compound & space group & system & theory & remark & result \\
\hline
uncoated Cu₂O(111) substrate & - & ordered monolayer of the phosphonic acid C7H9O3P (R-PO(OH)2 → RPO3H* + H*, R = benzyl, H* on a surface anion) & optB88-vdW on rev-vdW-DF2 geometries & this kind of calculation missed its lab check; a non-stoichiometric surface may be more stable; at one density or more, not every molecule is bonded to the surface; at one density or more, protons moved, so the layer isn't quite the equation's product; at one density or more, includes a rearrangement of the surface & most favorable packing density by energy per molecule (3.23 or 4.84) 3.23 molecules/nm² \\
diamond cubic Si & Fd3̄m & Pd_{Si}–Hᵢ pair, charge 0, spin 1/2, about C1 symmetry, nucleus: Si with 4 Si at 2.35 to 2.37 Å, 5.89 Å from the atom with the most spin & PBEsol on HSE06 geometries & the isotropic part lacks core polarization & isotropic part of the ²⁹Si hyperfine tensor -14.1 MHz; A_dip(²⁹Si) (A∥ = A_iso + 2A_dip) -3.13 MHz \\
an isolated pair of neutral H and Cl atoms & - & lowest electronic state found, head-on collision, by centre-of-mass energy & scalar-relativistic Hartree-Fock & not checked against measurements & distance of closest approach at 1 eV 0.916 Å; distance of closest approach at 3 eV 0.867 Å; distance of closest approach at 10 eV 0.760 Å; distance of closest approach at 30 eV 0.612 Å; distance of closest approach at 100 eV 0.4178 Å; distance of closest approach at 300 eV 0.244 Å \\
CoSi & P2₁3 & fluorine trapped by the silicon vacancy, F next to 6 Co and 3 Si & PBEsol on rescaled r2SCAN geometries & not checked against measurements & interstitial F–vacancy binding energy without zero-point correction (positive = attractive) 3.46 eV; energy released when the vacancy captures an interstitial F atom (positive if exothermic, with r²SCAN zero-point correction) 3.50 eV \\
N_O in a-InGaZnO₄ & - & at an O site originally bonded to Ga at 1.85 Å, Ga at 1.86 Å, Zn at 2.11 Å & HSE06 hybrid DFT & a learned potential made the glass; not checked against measurements, and a related check on crystals missed; one site in one model & energy of reaction of ½N₂ with the oxygen vacancy of charge 0 to give a filled site of charge -1 (Fermi level at the bottom of the conduction band, negative if energetically favourable) 0.30 eV; energy of reaction of ½N₂ with the oxygen vacancy of charge +2 to give a filled site of charge -1 (Fermi level at the bottom of the conduction band, negative if energetically favourable) 0.15 eV \\
amorphous mixed oxide of indium, gallium and zinc in the atomic proportions 2:2:1 & - & Ga atom (bonded to 4 O at 1.83 to 1.87 Å), defect-free, quenched sample 7 & r2SCAN meta-GGA & such values missed their lab check; a learned potential made the glass & ⁷¹Ga quadrupolar coupling constant C_Q -7.8 MHz; quadrupole asymmetry parameter η 0.67 \\
reaction MoCl4* + SiH3* → MoCl3* + SiH3Cl* on Si-terminated hexagonal MoSi2(10-11) & - & - & RPBE//rev-vdW-DF2 & this method puts whole depositions too far uphill; the surface itself rearranges & energy of reaction with all species adsorbed separately -0.28 eV \\
a free-standing (010) film of 6 cation layers cut from polar orthorhombic (Pca21) Hf0.5Zr0.5O2 & - & polar axis c, Hf and Zr in alternate planes, with 1 NH3 taken up on each face per 27 Å² cell & r2SCAN+rVV10 & not checked against measurements & percent change in the distance between cation planes 1 and 2 with respect to the bulk (counting inward from each surface and averaging the two) -3.0 %; percent change in the distance between cation planes 2 and 3 with respect to the bulk (counting inward from each surface and averaging the two) 0.2 %; percent change in the distance between cation planes 3 and 4 with respect to the bulk (counting inward from each surface and averaging the two) -0.7 % \\
reaction Ru(cyclo[CCHCHCHCHCH])(tmm)* → Ru(tmm)* + cyclo[CCHCHCHCHCH]* on Ru(0001) & - & tmm: trimethylenemethane & harmonic transition-state theory on RPBE//rev-vdW-DF2 & - & log10(kf/s⁻¹) at 200 °C 4.4; log10(kf/s⁻¹) at 300 °C 5.9; log10(kf/s⁻¹) at 400 °C 6.9; common logarithm of the rate constant of the back reaction in s⁻¹ per site, at 300 °C and unit coverages 10.1 \\
β-Si3N4(0001) with 6.0 NH2 and 6.0 NH per nm² & - & reaction N-ZrCl3* + NH3 → N-ZrCl2(NH2)* + HCl (co-reactant's ligand exchange; following N-H* + ZrCl4 → N-ZrCl3* + HCl; the grafted Zr is bonded to one N and three NH2 of the surface), 1.50 nm² cell & RPBE//r2SCAN+rVV10 & r2SCAN+rVV10 missed its lab check on barriers; the saddle may be that of another motion & transition-state energy relative to the adsorbed state 1.33 eV; ETS relative to separated reactants 1.13 eV; reverse reaction barrier measured from an intermediate 1.19 eV; overall kinetic barrier for reaction and desorption (largest cumulative climb between any state and a later one) 1.52 eV \\
α-quartz SiO₂ & P3₂21 & C_{Si}–N_{O} pair, charge 0, spin 1/2, about C1 symmetry, nucleus: N with 1 C at 1.43 Å and 1 Si at 1.74 Å, part of the defect and with the most spin & DD-PBE0 on HSE06 geometries & - & ¹⁴N isotropic hyperfine coupling constant 37.2 MHz; ¹⁴N dipolar HFCC A_dip (A∥ = A_iso + 2A_dip) 42.3 MHz; e²Qq/h (¹⁴N) -5.85 MHz; integrated spin magnetization in the atom's Voronoi volume 0.887 electrons \\
O at the Ru(0001)/TiN(111) coincidence interface with N-terminated TiN & - & one solute atom per 1.01 nm², matched at 16:13 surface cells, rotated by 13.9°, TiN strained by 0.3% and 0.3% & RPBE & the same calculation in r2SCAN missed its lab check; an idealized interface, with no sites tried inside the TiN & change in ideal work of separation per segregant atom, Rice-Wang thermodynamic model, segregant on the TiN fracture surface (negative if embrittling) -0.49 eV \\
bare, unpassivated NiSi(010) (space group No. 62, Pnma setting, b shortest) & - & surface Si atom (bonded to 4 Ni and Si, and to C of the adsorbate; 0.1 Å above the adsorbate-free surface's top heavy atom) beside reacted CF3COOH (split into OH (on Si) and C2F3O (on Ni and Si)), coverage 0.89 per nm² & r2SCAN ΔSCF on r2SCAN+rVV10 geometries & its lab check passed, but had no case like this; the thin slab distorts; the surface is metastable, as it has a lower form; other products may be lower & BE(Si 2p3/2) relative to the Fermi edge with single-line experimental calibration 99.10 eV; Si 2p3/2 binding energy shift relative to the substrate peak -0.46 eV; Si 2p3/2 BE shift from the substrate line (initial-state part only) -0.48 eV; final-state contribution to the Si 2p3/2 core-level shift relative to the substrate peak 0.02 eV \\
gas-phase dissociative ionization e⁻ + TaF4(OSiMe3) → TaF3(OSiMe3)⁺ + F + 2 e⁻ & - & - & PBE0-D3(BJ)//ωB97X-D3(BJ) & not checked against measurements & Eth (thermochemical, 0 K) 12.24 eV \\
amorphous InGaO_x (In/Ga = 1/2) & - & Ga atom (neighbours O at 1.80, 1.82, 1.91 and 2.06 Å; H at 1.94 Å; nearest metal Ga at 2.85 Å; 1.85 Å from the defect) at an O vacancy holding two H (charge +1; as H2; the missing O was bonded to 4 Ga; nearest metals Ga at 1.9 Å, Ga at 2.2 Å, Ga at 2.3 Å, Ga at 2.3 Å and Ga at 3.3 Å) & HSE06 on r2SCAN geometries & a learned potential made the glass; this form is never the stable one in HSE06 & s-projected atomic spin population (PAW sphere) 0.009 electrons; atomic p spin population (PAW sphere) 0.023 electrons; nd↑ − nd↓ in the atom's PAW sphere 0.010 electrons \\
gaseous ZrEtCl2 & - & name: dichloro(ethyl)zirconium & CCSD(T)//ωB97X-D3(BJ) & not checked against measurements; a ground state's spin is unsure & EA_ad (rearranged anion structure) 1.11 eV; vertical detachment energy of the rearranged anion 1.24 eV \\
Br⁺ fragment ion production via e⁻ + GeCl₂Br₂ → GeCl₂Br + Br⁺ + 2e⁻ in the gas phase & - & - & PBE0-D3(BJ)//ωB97X-D3(BJ) & not checked against measurements & Eth (thermochemical, 0 K) 14.85 eV \\
encounter complex for gas-phase formation of Ir(N(CH₃)₂)F₅ and SiH₃F from IrF₆ and SiH₃N(CH₃)₂ by ligand exchange & - & quartet & PW6B95-D3(BJ)//ωB97X-D3(BJ) & not checked against measurements; strong spin-orbit coupling is left out & enthalpy at 298 K with respect to the infinitely separated reactants -138.0 kJ/mol \\
amorphous mixed oxide of indium, gallium and zinc in the atomic proportions 2:1:3 & - & O atom (bonded to 3 In and 1 Zn; 2.91 Å from the defect) at interstitial H (charge -1; as a hydroxyl; nearest metals Zn at 2.4 Å, Ga at 2.5 Å, In at 2.7 Å, In at 2.7 Å and In at 2.7 Å) & r2SCAN meta-GGA & not checked against measurements; a learned potential made the glass; metals trap two of the electrons, and in HSE06 such forms are almost never as stable as charge +1; includes a lasting rearrangement of the glass; without the cell's charged background, about 0.2 eV higher per unit of positive charge; with the core hole its sign may differ & initial-state ΔBE(O 1s) vs. the O mean in the defect-free film -0.07 eV; initial-state ΔBE(O 1s) vs. the same atom without the defect 0.04 eV \\
polar orthorhombic Hf₀.₅Zr₀.₅O₂ (space group 29) with cation-site Ga at 6.25% and compensating O vacancies on 1.56% of the O sublattice & - & (001) film at -1% biaxial strain, one quasi-random Hf15Zr15Ga2O63 cell, uniform polarization reversal through the tetragonal structure & DFT-LDA & the same calculation in r2SCAN+rVV10 missed its lab check; real films switch at far lower fields & ideal coercive field from the steepest point of the switching energy profile, forward 8.8 MV/cm; intrinsic coercive field from max. dE/dP along the path, backward switching 5.4 MV/cm \\
gaseous SbHMe2 & - & name: hydridodimethylantimony & ωB97M-V//ωB97X-D3(BJ) & - & proportion of Sb 5p character in the vertically ionised molecular orbital 61 %; proportion of Sb 5s character in the vertically ionised molecular orbital 16 %; proportion of C 2p character in the vertically ionised molecular orbital 13 %; proportion of H 1s character in the vertically ionised molecular orbital 8 %; root-mean-square radius of the orbital emptied on vertical ionisation 1.8 Å \\
self-diffusion along a grain boundary in fcc Ir (Σ9 symmetric tilt, plane (114), axis [11̄0]) & - & - & RPBE & the same calculation in r2SCAN missed its lab check & Arrhenius activation energy for diffusion along [11̄0], including any point-defect formation term 2.08 eV; Arrhenius activation energy for diffusion along [221̄], including any point-defect formation term 2.88 eV; activation energy in the easiest direction minus the bulk value -1.99 eV \\
Ge-doped antipolar o-ZrO₂ (Pbca) with Ge on 6.25% of cation sites and 3.12% of O sites vacant without charge compensation & - & stress-free, one quasi-random Zr30Ge2O62 cell & DFT (PBEsol) & not checked against measurements & shortest cell edge in the pseudocubic setting 5.013 Å; intermediate pseudocubic lattice constant 5.096 Å; longest pseudocubic lattice constant 5.257 Å \\
gas-phase DI channel e⁻ + SnCl(NH₂) → 2e⁻ + Sn(NH₂)⁺ + Cl & - & - & ωB97M-V//ωB97X-D3(BJ) & not checked against measurements & Eth (thermochemical, 0 K) 10.69 eV \\